Simulation summary

Task: estimate the r2SCAN+rVV10 result for Ba2NiRh (R3m).
Answer: mean atoms-in-molecules (AIM) charge on Ba 0.82 e, mean atoms-in-molecules (AIM) charge on Ni -0.54 e and mean atoms-in-molecules (AIM) charge on Rh -1.09 e

Q: What does DFT (r2SCAN) give for WAlSi (P3_212)?
A: The rigidity modulus is 139 GPa, the Young's modulus E is 341 GPa, the Poisson's ratio ν is 0.22, the density is 9.34 g/cc, the hydrostatic bulk modulus is 205 GPa and the A^U is 0.22.

Q: What does DFT (r2SCAN) give for Mg2PtSn2 (P-1)?
A: The mean atoms-in-molecules (AIM) charge on Mg is 1.57 e, the mean atoms-in-molecules (AIM) charge on Pt is -2.25 e and the mean atoms-in-molecules (AIM) charge on Sn is -0.44 e.

Task: estimate the DFT (r2SCAN) result for Sr2ZrIr4Ge3 (P-4m2).
Answer: absorptive part of the interband relative permittivity at 3 eV 17 and absorptive part of the interband relative permittivity at 5 eV 7.8

Task: estimate the r2SCAN+rVV10 result for La2YMgO (P4/mmm).
Answer: Vzz at the Mg nucleus 0.40 ×10²¹ V/m², ηQ(Mg) 0.00, size of the Mg NMR quadrupolar coupling CQ 1.94 MHz, highest Mg NQR frequency 0.582 MHz, Vzz at the O nucleus -0.41 ×10²¹ V/m² and ηQ(O) 0.00

Task: estimate the r2SCAN+U result for Y3Fe5O12 (Ia-3d).
Answer: K/μ 2.16, vl 7.20 km/s, speed of sound (transverse waves) 3.85 km/s, mean sound velocity vm 4.31 km/s, T_Debye 561 K and lower limit of lattice thermal conductivity 1.6 W m-1 K-1
As measured, it has a longitudinal speed of sound of 7.193 km/s (garnet, cubic, 293 K, Hill average of single-crystal constants, ultrasonic pulse), a transverse speed of sound of 3.87 km/s (garnet, single crystal) and a Debye temperature of 385 K (garnet, powder, Fe at octahedral 16a site, from recoil-free fraction, Mössbauer absorption area).

Q: What does DFT (r2SCAN) give for TlAg3S2 (Pbcn)?
A: The ΔHf is -0.21 eV atom⁻¹.
Measurements on TlAg3S2 (phase not stated) find a formation enthalpy of -118 kJ/mol (298 K, EMF).

Task: estimate the DFT (r2SCAN) result for ordered Ba0.3Sr0.7 (Amm2).
Answer: ΔHf -0.04 eV atom⁻¹

Task: estimate the r2SCAN shifted to the HSE06 gap result for CaCd2NpO6 (R3).
Answer: direct-transition absorption onset at α = 1 × 10⁴ cm⁻¹ 4.61 eV, theoretical E_onset − Eg 0.80 eV, direct-transition absorption onset at α = 10 × 10⁴ cm⁻¹ 4.74 eV, direct contribution to the absorption coefficient at 589 nm 0.00 per μm and limiting efficiency of a 0.5-micrometre-thick solar cell based on the direct absorption spectrum 0.0 %

Q: What does hybrid DFT (HSE06) give for CH5N3 (P2_12_12_1)?
A: The theoretical E_gap is 5.93 eV.

Task: estimate the r2SCAN+rVV10 result for C8H10O5 (P21).
Answer: C 2p PDOS per atom integrated over occupied states 2.6, C 2p-band center vs. VBM (occupied states) -4.83 eV, H 1s PDOS per atom integrated over occupied states 0.6, H 1s-band center vs. VBM (occupied states) -5.26 eV, O 2p PDOS per atom integrated over occupied states 4.6 and O 2p-band center vs. VBM (occupied states) -3.37 eV

Task: estimate the r2SCAN+rVV10 result for K2Y2HfSe6 (C2/m).
Answer: K 3p PDOS per atom integrated over occupied states 6.0, K 3p-band center vs. VBM (occupied states) -13.38 eV, Y 4d PDOS per atom integrated over occupied states 1.8, Hf 5d PDOS per atom integrated over occupied states 2.6, Se 4p PDOS per atom integrated over occupied states 4.8 and Se 4p-band center vs. VBM (occupied states) -1.84 eV